PBE+D3(BJ) predicts that BiSbSTe2 in R3m (+2.4% biaxial strain in the (0001) plane) has a mean electron mass of 0.17 electron masses.